Computed values

NH3 on the (211) surface of iridium; rev-vdW-DF2; zero-point energy change on adsorption 0.12 eV; net Bader charge on the adsorbate 0.22 e; work function change on adsorption (one adsorbate per 1.09 nm²) -0.96 eV; highest harmonic wavenumber of the adsorbate 3446 cm-1
Al–O bond cleavage in the aluminum silicate cluster model [Al(OH)3–OSi(OH)3]⁻ by aqueous HCl, microsolvated by 3 additional H2O, c(preassociated etchant) = 1 mol/L, entering ligand first adds to the metal center; PBE0-D3(BJ)/SMD//B3LYP-D4 (remark: this method missed its lab check; the change with temperature is unreliable; the metal has fewer neighbors than in many solids, so may react far more easily than its film; the metal may hold too few waters; ωB97M-V's barriers on metals are below measured ones; forms with a further bridge, which can be much lower, were left out); log10 of the Eyring rate per bond in s⁻¹ (80 °C, 1 mol/L of preassociated etchant) 4.8